First-principles data

[B2GP-PLYP-D3(BJ)//ωB97X-D3(BJ)] gaseous SnMe3(OAc), name: (acetato)trimethyltin (remark: not checked against measurements; the ion is at best metastable): AEA (anion rearranges) = -0.09 eV, vertical photodetachment energy of the anion in its rearranged form = 1.83 eV
[PBE0-D3(BJ)//ωB97X-D3(BJ)] gaseous Ir(MeCp)(cod), name: (1,5-cyclooctadiene)(methylcyclopentadienyl)iridium (remark: not checked against measurements; the ion is at best metastable): adiabatic electron affinity = -0.72 eV, vertical detachment energy (VDE) of the anion = 0.30 eV